Simulation summary

formula & space group & case & functional & remark & result \\
\hline
amorphous indium silicon oxide (In:Si = 5:1 in atomic ratio) with interstitial hydrogen & - & 155-atom sample no. 4 & HSE06 (relaxed in HSE06) & a learned potential made the glass; not checked against measurements; the RPA puts such levels lower in energy & thermodynamic transition level (+1/-1) below E_C (most favorable site per charge state, only hydride configurations at q = -1) -1.02 eV; E_C − ε(+1/-1) with each charge state at its lowest-energy site -0.61 eV \\
cleavage of the Si–H bond in the silicon cluster model SiH(SiH₃)(OH)–H by HF in aqueous solution & - & 3 further explicit waters, etchant at 1 mol/L, associative path & r2SCAN-D4/SMD//B3LYP-D4 & this method missed its lab check; the change with temperature is unreliable & lg(k/s⁻¹) per bond from Eyring theory at 80 °C and c(etchant) = 1 mol/L 4.3 \\
reaction Co(acac)2(g) + 1.269 Al(CH3)3(g) → Co(s) + 1.269 Al(acac)(CH3)2(g) + 0.6538 CHCCHCO(g) + 0.4038 CO2(g) + 1.904 CH4(g) & - & acac: acetylacetonate & rev-vdW-DF2 & this method missed its lab check, putting depositions too far uphill & E_elec(products) − E_elec(reactants) -1.59 eV; Gibbs free energy change at 200 °C for gaseous reactants and products each at 1 bar -3.01 eV; Gibbs free energy change at 300 °C for gaseous reactants and products each at 1 bar -3.28 eV; Gibbs free energy change at 400 °C for gaseous reactants and products each at 1 bar -3.55 eV \\
monoclinic HfO₂(1̄11) with hydroxyl coverages of 2.3 OH/nm² (terminal) and 2.3 OH/nm² (bridging) & - & reaction O-H* + O-Hf(NMe2)3* → (O)2Hf(NMe2)2* + HNMe2 (later ligand exchange; following O-H* + Hf(NMe2)4 → O-Hf(NMe2)3* + HNMe2; the grafted Hf is bonded to two O of the surface), 1.31 nm² cell & ωB97M-V//r2SCAN+rVV10 & r2SCAN+rVV10 missed its lab check on barriers; the path ends above the lowest product, and the step's own rise may be far lower & overall barrier height, largest energy difference between any state and a later, higher one, counting desorption 1.97 eV \\
ZnInGaO₄ & No. 160 & point defect Nb_Zn, ordered model, charge +3, no free-carrier scattering, 1e20 defects/cm³ & r2SCAN + T-matrix and Boltzmann transport & this method missed its lab check on dopants that give free carriers; the defect's scattering is probably a little low; the real, disordered material conducts heat much less well & average inverse relaxation time for phonon-defect scattering at 0.5 THz 0.065 ns⁻¹; average inverse relaxation time for phonon-defect scattering at 1 THz 1.7 ns⁻¹; average inverse relaxation time for phonon-defect scattering at 2 THz 180 ns⁻¹ \\
amorphous In-Ga oxide (In:Ga = 2:1) & - & metal with a share of the trapped electrons at an O vacancy holding one H (charge -1; with two electrons trapped on metals) & r2SCAN meta-GGA & such values missed their lab check; a learned potential made the glass; most sites may ionize in a larger cell; some sites aren't minima in HSE06; some sites include a lasting rearrangement of the glass; most sites are probably less stable than at charge +1 & average magnitude of C_Q(⁷¹Ga) over 16 such Ga sites 17.4 MHz; ⁷¹Ga QCC magnitude (C_Q), min. of 16 sites where the metal is Ga 8.4 MHz; ⁷¹Ga nuclear quadrupole coupling constant C_Q (largest absolute value, 16 sites with Ga in that position) 29.9 MHz; 1σ scatter in the magnitude of C_Q(⁷¹Ga) over 16 sites occupied by Ga 5.6 MHz; mean ⁷¹Ga quadrupolar coupling strength C_Q (magnitude) over 11 sites bonded to 3 O 18.2 MHz; mean ⁷¹Ga quadrupolar coupling strength C_Q (magnitude) over 4 sites bonded to 4 O 16.6 MHz \\
elementary step WO(C₂H₅)Cl₃* + H* → WOCl₃* + C₂H₆* on W(110) & - & - & optB88-vdW//rev-vdW-DF2 & this method puts whole depositions too far uphill & ΔE of reaction with adsorbates at infinite separation -0.38 eV \\
gaseous LaCl2(NHtBu) & - & name: (tert-butylamido)dichlorolanthanum & binary-encounter-Bethe (BEB) theory on Hartree-Fock orbitals with an ωB97M-V threshold & not checked against measurements & total electron impact ionisation cross-section at 10 eV 0.241 Å²; total electron impact ionisation cross-section at 12 eV 0.750 Å²; total electron impact ionisation cross-section at 15 eV 3.50 Å²; total electron impact ionisation cross-section at 20 eV 8.90 Å²; total electron impact ionisation cross-section at 30 eV 16.3 Å²; total electron impact ionisation cross-section at 50 eV 22.6 Å² \\
Si in place of C close to the boundary between the SiO₂ film and the 4H-SiC(11̄00) substrate & - & 2.1 Å into the 4H-SiC from interface 2, at a site bonded to 4 Si & HSE06 hybrid DFT & one site in one model; its depth differs with its charge & net spin magnetic moment in charge state +3 1 Bohr magnetons; distance from the Si atom to its nearest bonded neighbor, C, in the +3 charge state 1.856 angstrom; IAO-based partial atomic charge on Si at total charge +3 0.56 e; Hirshfeld spin population of the most spin-polarized atom, Si, charge state +3 0.42 Bohr magnetons \\
single W atom adsorbed on Al(111) at a biaxial strain of −3% & - & - & r2SCAN+rVV10 & a lower site may have been missed; the adatom is metastable, as it's lower once it enters or rearranges the surface & d_min(adatom–Al) at the lowest-energy adsorption site 2.30 angstrom; adatom height at the lowest-energy site, relative to the outermost atom of the clean surface 1.56 angstrom; magnitude of the adatom's Hirshfeld magnetic moment (spin only) at the lowest-energy site 0.04 Bohr magnetons \\
V on Ta's site in amorphous Cu50Ta50 & - & mean over sites & r2SCAN meta-GGA & this method missed its lab check; a learned potential made the glass; only 2 sites gave a value; sites were chosen for an easy hop of the host's atom & Q − Q_self for the vacancy hop, with Ta as the self-diffusing atom (barrier difference less binding) 0.18 eV \\
gaseous SiH3Ph & - & name: phenylsilane & G0W0@ωB97X-D3(BJ)//ωB97X-D3(BJ) & not checked against measurements & vertical ionization energy from occupied level 13 (counted from the HOMO, degenerate levels as one) 23.6 eV; vertical ionization energy from occupied level 14 (counted from the HOMO, degenerate levels as one) 26.5 eV \\
amorphous oxide with a metal composition of In:Ga:Zn = 1:4:1 & - & O atom (bonded to 3 In and 1 Ga; 2.69 Å from the defect) at an O vacancy holding one H (charge +1; as H on metal; the missing O was bonded to 2 Ga; nearest metals Ga at 1.8 Å, Ga at 2.4 Å, Zn at 2.7 Å, Ga at 2.9 Å and Zn at 3.0 Å) & r2SCAN meta-GGA & not checked against measurements; a learned potential made the glass; without the cell's charged background, about 0.2 eV higher per unit of positive charge; with the core hole its sign may differ & O 1s XPS binding energy shift (initial-state approximation) referenced to the mean of all O sites in the defect-free film 0.00 eV; initial-state contribution to the O 1s binding energy shift, referenced to the same atom with no defect present 0.06 eV \\
clean, distorted cubic TaN(100) surface & - & C atom (bonded to H, O and 2 C) of intact adsorbed AlMe2(OiPr), coverage 0.65 per nm² & r2SCAN+rVV10 & the thin slab distorts; the surface is metastable, as it has a lower form & C–H bond length 1.09 angstrom; C–O bond length 1.44 angstrom; length of the C–C bond 1.52 angstrom; vertical distance above the highest heavy atom of the adsorbate-free surface 2.4 angstrom \\
bare Pt(111) surface & - & surface Pt atom (bonded to 9 Pt, and to Si of the adsorbate; 0.1 Å above the adsorbate-free surface's top heavy atom) beside reacted SiHCl3 (split into Cl3Si (on Pt) and H (on Pt)), coverage 0.94 per nm² & r2SCAN ΔSCF on r2SCAN+rVV10 geometries & its lab check passed, but had no case like this; other products may be lower & binding energy of the Pt 4f7/2 photoemission line (zero at the Fermi level, calibrated using one measured line) 71.77 eV; binding energy offset of the platinum 4f7/2 photoemission peak from the substrate's own peak 0.71 eV; Pt 4f7/2 BE shift from the substrate line (initial-state part only) 0.16 eV; final-state relaxation term in BE(Pt 4f7/2) − BE(substrate Pt 4f7/2) 0.55 eV \\
Sn_Ga with added H near the a-Al₂O₃/a-InGaZnO₄ interface & - & 2.5 Å into the amorphous InGaZnO4 from interface 2 & r2SCAN meta-GGA & one site in one model; one charge is only metastable; the glass itself may hold the carrier; includes a wider rearrangement of the stack; the same calculation in HSE06 missed its lab check & (+2/0) charge transition level above the VBM of amorphous InGaZnO₄ 1.91 eV \\
bare Mo(110) surface & - & C atom (bonded to 3 H and C; one of 3 alike) of intact adsorbed (2,4-dimethylpentadienyl)(ethylcyclopentadienyl)ruthenium, coverage 0.89 per nm² & r2SCAN on r2SCAN+rVV10 geometries & partly dissociated, with a bond stretched by over 18% & initial-state C 1s CLS range over like atoms (max − min) 0.19 eV \\
Si(100)-(2×1):H with one H bonded to each Si of every dimer & - & band of the Si-H stretch of SiH bonded to three Si (the 2nd highest in wavenumber of 3 such; 2 modes per cell) at the reacting site after the step Si-H* + Ir(acac)3 → Si-Ir(acac)2* + Hacac, 1.2 nm² cell & rev-vdW-DF2 & the product may have lower forms & mean length of the bonds involved in the stretch 1.497 angstrom \\
H₂O adsorbed on the (101̄5) surface of Ru precovered with 1.2 chd per nm² & - & 1.69 nm² cell, chd: 1,3-cyclohexadiene & optB88-vdW//rev-vdW-DF2 & the same calculation in rev-vdW-DF2 missed its lab check on clean surfaces; the clean surface's cell may differ in width & change in E_ads with respect to the pristine surface (positive = less strongly bound) 0.17 eV \\
single gas-phase pair of neutral La and Pb atoms & - & lowest electronic state found, head-on collision, by centre-of-mass energy & scalar-relativistic MP2 & not checked against measurements; lacks spin-orbit coupling, which matters here; less sure, as one determinant describes the pair poorly & closest-approach distance at 3 eV 2.139 angstrom; closest-approach distance at 10 eV 1.925 angstrom \\
rutile SnO2 & P42/mnm & In on Sn's site next to In on Sn's site, charge +1, spin 3/2, about C1 symmetry, nucleus: O with 2 Sn at 2.16 to 2.17 Å and 1 In at 2.29 Å, 2.93 Å from the atom with the most spin & HSE06 hybrid DFT & a lower, rearranged state exists; a state with opposed spins is lower; the ground state is unsure & ¹⁷O principal hyperfine coupling constant (smallest in magnitude) 26.8 MHz; ¹⁷O principal hyperfine coupling constant (middle by magnitude) 27.0 MHz; oxygen-17 hyperfine interaction tensor eigenvalue farthest from zero -105 MHz; A_iso^core(¹⁷O) 37.8 MHz \\
A-La₂O₃ & - & point defect Mn_La, charge +2, spin 1, about C3v symmetry, nucleus: Mn with 4 O at 1.68 to 1.73 Å, part of the defect and with the most spin & r2SCAN on HSE06 geometries & transition-metal guests' couplings missed their lab check; the orbital term is left out, and may be large & ⁵⁵Mn isotropic hyperfine coupling constant -89.4 MHz; ⁵⁵Mn anisotropic hyperfine coupling b (A∥ = a + 2b) 43.4 MHz \\
Si₂N₂O & - & lattice Si atom given an initial recoil energy, sinoite structure, axes c < b < a, bonded to 3 N and 1 O, 200-atom cell at 0 K, kicked about 3° off the line of one of its bonds, towards that neighbour, 3° from pointing at a bonded neighbour, 97° from the c axis, on a line that passes 0.1 Å from the O atom 1.6 Å ahead, one trajectory after a recoil of 32.6 eV & r2SCAN molecular dynamics & - & potential energy increase ΔU with respect to the ideal lattice after 37.39 fs 22.46 eV; potential energy increase ΔU with respect to the ideal lattice after 56.9 fs 23.50 eV; potential energy increase ΔU with respect to the ideal lattice after 82 fs 22.39 eV; potential energy increase ΔU with respect to the ideal lattice after 123.86 fs 20.95 eV; potential energy increase ΔU with respect to the ideal lattice after 184.96 fs 17.97 eV; potential energy increase ΔU with respect to the ideal lattice after 276.7 fs 15.62 eV \\
bare rutile TiO2(110) & - & ordered monolayer of the phosphonic acid C10H6F17O3P (R-PO(OH)2 → RPO3H* + H*, R = 1H,1H,2H,2H-perfluorodecyl, H* on a surface anion), 2.61 molecules per nm², 1 per cell & BEEF-vdW on rev-vdW-DF2 geometries & this kind of calculation missed its lab check; sensitive to the slab's thickness; such changes were mostly too negative & surface-dipole contribution to the work function change on coating (vacuum-level step, no band bending) 0.33 eV \\
amorphous oxide with a metal composition of In:Ga:Zn = 2:1:2 & - & In atom (bonded to 5 O; 3.74 Å from the defect) at interstitial H (charge -1; as H on metal; nearest metals Zn at 1.6 Å, In at 1.9 Å, Ga at 3.4 Å, Zn at 3.5 Å and Zn at 3.5 Å) & r2SCAN meta-GGA & such values missed their lab check, which had only other elements; a learned potential made the glass; usually not the lowest form at this charge & ¹¹⁵In NMR quadrupolar coupling parameter C_Q 121 MHz; EFG asymmetry parameter η 0.80 \\
wurtzite CdSe (P6₃mc) in which Al replaces 6.25% of the Cd atoms, a dopant density of 1.1×10²¹ cm⁻³ & - & periodic array of neutral dopants, at the undoped r2SCAN+rVV10 lattice, no spin-orbit coupling & HSE06 on r2SCAN geometries & this method missed its lab check & optical effective mass of the conduction electrons 0.434 mₑ; unscreened plasma frequency 1.87 eV \\
amorphous oxide with a metal composition of In:Ga:Zn = 3:2:1 & - & Ga atom (bonded to 4 O; 3.90 Å from the defect) at an O vacancy (charge +2; the missing O was bonded to 2 In, 1 Ga and 1 Zn; nearest metals In at 2.3 Å, In at 2.3 Å, Ga at 2.3 Å, Zn at 2.4 Å and Ga at 3.6 Å) & r2SCAN meta-GGA & not checked against measurements; a learned potential made the glass; includes a lasting rearrangement of the glass; without the cell's charged background, about 0.2 eV higher per unit of positive charge; with the core hole its sign may differ & Ga 1s XPS binding energy shift (initial-state approximation) referenced to the mean of all Ga sites in the defect-free film 0.01 eV; initial-state contribution to the Ga 1s binding energy shift, referenced to the same atom with no defect present -0.04 eV \\
intergranular sulfur diffusion along the Σ3(111)[11̄0] symmetrical tilt boundary in fcc iridium & - & - & DFT (PBEsol) & the same calculation in r2SCAN missed its lab check & migration barrier of the S_Ir–V_Ir complex in the [11̄0] direction 2.41 eV; migration barrier of the S_Ir–V_Ir complex in the [112̄] direction 2.41 eV \\
amorphous In-Ga-O with In:Ga = 1:2 & - & Ga atom (with a share of the trapped electrons; neighbours O at 1.87, 1.89 and 1.91 Å; nearest metal Ga at 2.53 Å; 2.46 Å from the defect) at interstitial H (charge -1; as a hydroxyl; nearest metals Ga at 2.5 Å, Ga at 2.6 Å, In at 2.6 Å, Ga at 2.8 Å and In at 2.8 Å) & LAK on r2SCAN geometries & such values missed their lab check; a learned potential made the glass; metals trap two of the electrons, and in HSE06 such forms are almost never as stable as charge +1; includes a lasting rearrangement of the glass & gallium-71 quadrupolar coupling C_Q -18.6 MHz; EFG asymmetry parameter η 0.41 \\
dissociation of adsorbed AlCl into adsorbed Al and adsorbed Cl on Al/Ru-terminated RuAl(110) & - & - & r2SCAN+rVV10//rev-vdW-DF2 & this method puts whole depositions too far uphill; the slab's lower magnetic state isn't used & ΔE of reaction with adsorbates at infinite separation 0.36 eV \\
amorphous Ga₂O₃ (a-Ga₂O₃) & - & O atom (bonded to 3 Ga; 3.33 Å from the defect) (the lower in coupling of 2 such) at an O vacancy holding one H (charge +1; as H on metal; the missing O was bonded to 3 Ga; nearest metals Ga at 1.8 Å, Ga at 2.1 Å, Ga at 2.4 Å, Ga at 3.2 Å and Ga at 3.5 Å) & r2SCAN meta-GGA & such values missed their lab check; a learned potential made the glass & ¹⁷O C_Q 4.54 MHz; EFG asymmetry parameter η 0.37 \\
3C-GaP & - & point defect Cu_Ga, charge 0, spin 1, about C3v symmetry, nucleus: Cu with 4 P at 2.27 to 2.32 Å, part of the defect and with the most spin & r2SCAN on HSE06 geometries & sensitive to the k-mesh & net spin within the atom's Voronoi cell 0.373 electrons \\